{"compound": "WN(0001)/w-GaN(0001)/WN(0001) junction in short circuit with W termination of both electrodes", "system": "8 cation planes thick, NiAs-type WN strained to fit the film, single domain", "method": "PBEsol on r2SCAN+rVV10 geometries", "remark": "the same calculation in HSE06 missed its lab check; an interface reacted; carriers spilled into the film in r2SCAN+rVV10, so barriers and fields reflect a pinned band edge, not the interface; in GaN, electron barriers came out too high and hole barriers too low", "conduction-band offset from the electrode Fermi level (P away from the interface) [eV]": -0.46, "Φ_n (P pointing toward the interface) [eV]": 0.06, "Φ_p (P pointing away from the interface) [eV]": 2.35, "depth of the valence-band maximum below the electrode Fermi level (P toward the interface) [eV]": 1.84}
{"compound": "short-circuited metal-insulator-metal stack (metal: Ir(001), insulator: wurtzite AlN(0001))", "system": "ferroelectric: 8 cation layers, single domain, electrodes: FCC Ir strained to the ferroelectric, interfaces: abrupt", "method": "LDA on r2SCAN+rVV10 geometries", "remark": "the same calculation in HSE06 missed its lab check", "conduction-band offset from the electrode Fermi level (P away from the interface) [eV]": 2.73, "Φ_n (P pointing toward the interface) [eV]": 3.20, "Φ_p (P pointing away from the interface) [eV]": 1.61, "depth of the valence-band maximum below the electrode Fermi level (P toward the interface) [eV]": 1.14}
{"compound": "a shorted capacitor of tetragonal (P4mm) BaTiO3 (001) between Rh-ended RhAl(001) electrodes", "system": "16 cation planes thick, ending in TiO2 below and BaO above, CsCl-type RhAl strained to fit the film, abrupt single-domain model, polarized toward the top interface", "method": "RPBE on r2SCAN+rVV10 geometries", "remark": "the same calculation in HSE06 missed its lab check; the electrode is strained by up to 5.7%; a band edge may be pinned at the Fermi level", "conduction-band offset from the electrode Fermi level (P away from the interface) [eV]": 0.26, "Φ_n (P pointing toward the interface) [eV]": 0.42, "Φ_p (P pointing away from the interface) [eV]": 1.66, "depth of the valence-band maximum below the electrode Fermi level (P toward the interface) [eV]": 1.49}
{"compound": "short-circuited TaC(111)/AlN(0001)/TaC(111) capacitor with a wurtzite film and C-terminated electrodes", "system": "t_FE = 8 cation layers, TaC (rock salt) strained to the FE, abrupt interfaces, single domain", "method": "TASK on r2SCAN+rVV10 geometries", "remark": "the same calculation in HSE06 missed its lab check", "conduction-band offset from the electrode Fermi level (P away from the interface) [eV]": 2.36, "Φ_n (P pointing toward the interface) [eV]": 4.22, "Φ_p (P pointing away from the interface) [eV]": 3.69, "depth of the valence-band maximum below the electrode Fermi level (P toward the interface) [eV]": 1.83}
{"compound": "short-circuited CoSi2(001)/AlN(0001)/CoSi2(001) capacitor with a wurtzite film and Co-terminated electrodes", "system": "film thickness 8 cation planes, fluorite CoSi2 electrodes strained to the film, sharp interfaces, single domain", "method": "spin-polarized r2SCAN+rVV10 on geometries relaxed without spin", "remark": "the same calculation in HSE06 missed its lab check; an electrode reconstructed", "conduction-band offset from the electrode Fermi level (P away from the interface) [eV]": 3.59, "Φ_n (P pointing toward the interface) [eV]": 2.18, "Φ_p (P pointing away from the interface) [eV]": 1.30, "depth of the valence-band maximum below the electrode Fermi level (P toward the interface) [eV]": 2.71}
{"compound": "(001)-oriented SrNbO3/P4mm-KNbO3/SrNbO3 heterostructure with SrO-terminated electrodes under short-circuit boundary conditions", "system": "17 cation layers, NbO2-terminated, cubic perovskite SrNbO3 strained to match the film, abrupt interfaces, single domain", "method": "HSE06 band edges on the r2SCAN+rVV10 line-up", "remark": "this method missed its lab check; sensitive to the k-mesh; carriers spilled into the film in r2SCAN+rVV10, so barriers and fields reflect a pinned band edge, not the interface; rough, as the potential in the film isn't linear", "conduction-band offset from the electrode Fermi level (P away from the interface) [eV]": -0.26, "Φ_n (P pointing toward the interface) [eV]": -0.16, "Φ_p (P pointing away from the interface) [eV]": 3.15, "depth of the valence-band maximum below the electrode Fermi level (P toward the interface) [eV]": 3.04}
{"compound": "short-circuited LaNiO3(001)/wurtzite AlN(0001)/LaNiO3(001) capacitor with LaO-terminated electrodes", "system": "8 cation layers thick, cubic perovskite LaNiO3 strained to match the film, single domain with abrupt interfaces", "method": "spin-polarized r2SCAN+rVV10 on geometries relaxed without spin", "remark": "the same calculation in HSE06 missed its lab check; an electrode reconstructed; a band edge is near the Fermi level in r2SCAN+rVV10, so carriers may spill into the film", "conduction-band offset from the electrode Fermi level (P away from the interface) [eV]": 4.61, "Φ_n (P pointing toward the interface) [eV]": 0.16, "Φ_p (P pointing away from the interface) [eV]": 0.16, "depth of the valence-band maximum below the electrode Fermi level (P toward the interface) [eV]": 4.61}
{"compound": "VN/o-HfO2/VN stack in short circuit ((001)-oriented Pca2_1 film, V-terminated (111) electrodes)", "system": "d = 8 cation planes, B1-phase VN strained to be commensurate with the film, one domain, abrupt junctions, P referred to the cubic fluorite parent phase", "method": "r2SCAN+rVV10", "remark": "the same calculation in HSE06 missed its lab check", "conduction-band offset from the electrode Fermi level (P away from the interface) [eV]": 1.52, "Φ_n (P pointing toward the interface) [eV]": 1.85, "Φ_p (P pointing away from the interface) [eV]": 3.47, "depth of the valence-band maximum below the electrode Fermi level (P toward the interface) [eV]": 3.14}
{"compound": "wurtzite-structured Al0.67Sc0.33N(0001) thin film with titanium (0001) top and bottom electrodes shorted together", "system": "hcp titanium contacts strained to fit a film 8 cation layers thick, ordered alloy with the less common cation in zigzag chains, single polarization domain", "method": "LDA on r2SCAN+rVV10 geometries", "remark": "the same calculation in HSE06 missed its lab check; an electrode reconstructed; an interface reacted", "conduction-band offset from the electrode Fermi level (P away from the interface) [eV]": 0.60, "Φ_n (P pointing toward the interface) [eV]": 0.80, "Φ_p (P pointing away from the interface) [eV]": 2.11, "depth of the valence-band maximum below the electrode Fermi level (P toward the interface) [eV]": 1.91}
{"compound": "a shorted capacitor of tetragonal (P4mm) BaTiO3 (001) between SrO-ended SrRuO3(001) electrodes", "system": "17 cation planes thick, ending in TiO2, cubic perovskite SrRuO3 strained to fit the film, abrupt single-domain model, with Zr in place of all the outermost cations at its top interface, polarized away from the top interface", "method": "TASK on r2SCAN+rVV10 geometries", "remark": "the same calculation in HSE06 missed its lab check; a band edge is near the Fermi level in r2SCAN+rVV10, so carriers may spill into the film", "conduction-band offset from the electrode Fermi level (P away from the interface) [eV]": 1.10, "Φ_n (P pointing toward the interface) [eV]": 0.40, "Φ_p (P pointing away from the interface) [eV]": 1.51, "depth of the valence-band maximum below the electrode Fermi level (P toward the interface) [eV]": 2.21}
{"compound": "TiN/o-ZrO2/TiN stack in short circuit ((001)-oriented Pca2_1 film, Ti-terminated (111) electrodes)", "system": "d = 8 cation planes, B1-phase TiN strained to be commensurate with the film, one domain, abrupt junctions, P referred to the cubic fluorite parent phase", "method": "PBEsol with a finer k-mesh on r2SCAN+rVV10 geometries", "remark": "the same calculation in HSE06 missed its lab check; a band edge is near the Fermi level in r2SCAN+rVV10, so carriers may spill into the film", "conduction-band offset from the electrode Fermi level (P away from the interface) [eV]": 0.72, "Φ_n (P pointing toward the interface) [eV]": 0.23, "Φ_p (P pointing away from the interface) [eV]": 3.15, "depth of the valence-band maximum below the electrode Fermi level (P toward the interface) [eV]": 3.64}
{"compound": "a shorted capacitor of wurtzite AlN (0001) between Ru(0001) electrodes", "system": "12 cation planes thick, hcp Ru strained to fit the film, abrupt single-domain model", "method": "r2SCAN+rVV10", "remark": "the same calculation in HSE06 missed its lab check; sensitive to the k-mesh", "conduction-band offset from the electrode Fermi level (P away from the interface) [eV]": 3.04, "Φ_n (P pointing toward the interface) [eV]": 3.20, "Φ_p (P pointing away from the interface) [eV]": 1.90, "depth of the valence-band maximum below the electrode Fermi level (P toward the interface) [eV]": 1.73}
{"compound": "a shorted capacitor of tetragonal (P4mm) KNbO3 (001) between Ir-ended IrAl(001) electrodes", "system": "17 cation planes thick, ending in KO, CsCl-type IrAl strained to fit the film, abrupt single-domain model", "method": "spin-polarized r2SCAN+rVV10 on geometries relaxed without spin", "remark": "the same calculation in HSE06 missed its lab check; the electrode is strained by up to 6.1%; sensitive to the k-mesh; carriers spilled into the film in r2SCAN+rVV10, so barriers and fields reflect a pinned band edge, not the interface", "conduction-band offset from the electrode Fermi level (P away from the interface) [eV]": 0.49, "Φ_n (P pointing toward the interface) [eV]": -0.31, "Φ_p (P pointing away from the interface) [eV]": 1.49, "depth of the valence-band maximum below the electrode Fermi level (P toward the interface) [eV]": 2.29}
{"compound": "short-circuited TiN(111)/Al0.67Sc0.33N(0001)/TiN(111) capacitor with a wurtzite film and Ti-terminated electrodes", "system": "8 cation planes thick, ordered alloy with zigzag chains of the rarer cation, rock-salt TiN strained to fit the film, abrupt single-domain model, with 2/3 N added for each outermost cation at its top interface, polarized away from the top interface", "method": "r2SCAN+rVV10", "remark": "the same calculation in HSE06 missed its lab check; the electrode is strained by up to 5.6%; an electrode reconstructed", "conduction-band offset from the electrode Fermi level (P away from the interface) [eV]": 1.86, "Φ_n (P pointing toward the interface) [eV]": 1.71, "Φ_p (P pointing away from the interface) [eV]": 1.49, "depth of the valence-band maximum below the electrode Fermi level (P toward the interface) [eV]": 1.64}
{"compound": "a shorted capacitor of tetragonal (P4mm) KNbO3 (001) between Al(001) electrodes", "system": "17 cation planes thick, ending in NbO2, fcc Al strained to fit the film, abrupt single-domain model", "method": "r2SCAN+rVV10", "remark": "the same calculation in HSE06 missed its lab check; sensitive to the k-mesh; carriers spilled into the film in r2SCAN+rVV10, so barriers and fields reflect a pinned band edge, not the interface", "conduction-band offset from the electrode Fermi level (P away from the interface) [eV]": -0.35, "Φ_n (P pointing toward the interface) [eV]": -0.34, "Φ_p (P pointing away from the interface) [eV]": 2.33, "depth of the valence-band maximum below the electrode Fermi level (P toward the interface) [eV]": 2.31}
{"compound": "ferroelectric Pca2_1 ZrO2(111) film sandwiched between Ru(0001) electrodes under short-circuit conditions", "system": "monodomain layer 6 cation planes thick, abrupt junctions, hcp Ru strained to be commensurate with it, P taken as the difference from cubic fluorite", "method": "r2SCAN+rVV10", "remark": "the same calculation in HSE06 missed its lab check", "conduction-band offset from the electrode Fermi level (P away from the interface) [eV]": 1.63, "Φ_n (P pointing toward the interface) [eV]": 1.86, "Φ_p (P pointing away from the interface) [eV]": 2.75, "depth of the valence-band maximum below the electrode Fermi level (P toward the interface) [eV]": 2.52}